Calculated properties

When Ni₃Pt₄Zn [I4/mmm] is calculated with DFT (r2SCAN), the E_f is -0.25 eV atom⁻¹.

We ran DFT (r2SCAN) on Sr₃PuO₆ [R3̄] and found that its E_f is -3.07 eV atom⁻¹. As measured, Sr3PuO6 (phase not stated) has a formation enthalpy of -3042.1 kJ/mol (single crystal, 298.15 K).

When K2IrBr6 [C2/m] is calculated with r²SCAN+rVV10, the E_f is -1.08 eV atom⁻¹.

When C₆H₈Cl₂CuN₂ [C2/m] is calculated with r²SCAN+rVV10, the E_f is -0.20 eV atom⁻¹.

We ran DFT (r2SCAN) on Gd₅As₂O₁₀Br [C2/m] and found that its E_f is -3.04 eV atom⁻¹.

When Cm₂Tl₃Pb₃ [Pmmm] is calculated with DFT (r2SCAN), the E_f is -0.32 eV atom⁻¹.

When Pb3Cr2(PO4)4 [P21/c] is calculated with r²SCAN+U, the E_f is -2.34 eV atom⁻¹.

When EuCo9Si2 [I41/amd] is calculated with DFT (r2SCAN), the E_f is -0.14 eV atom⁻¹.

When NbCrGe [Pnma] is calculated with DFT (r2SCAN), the E_f is -0.33 eV atom⁻¹.

We ran DFT (r2SCAN) on BeGaF₅ [C2/c] and found that its E_f is -3.15 eV atom⁻¹.

We ran DFT (r2SCAN) on TiVGeN [P3̄m1] and found that its E_f is -1.05 eV atom⁻¹.

We ran r²SCAN+rVV10 on NaH₂Cl₃ [P2₁/m] and found that its E_f is -1.11 eV atom⁻¹.

When C10H24Cl2GeP2 [C2/c] is calculated with r²SCAN+rVV10, the E_f is -0.25 eV atom⁻¹.

We ran DFT (r2SCAN) on Ta5MnFe4 [P4/mmm] and found that its E_f is -0.06 eV atom⁻¹.

When Na₃Tb₂YTe₆ [C2/m] is calculated with r²SCAN+rVV10, the E_f is -1.58 eV atom⁻¹.

When Pd2ZnAl2 [P4/mbm] is calculated with DFT (r2SCAN), the E_f is -0.66 eV atom⁻¹.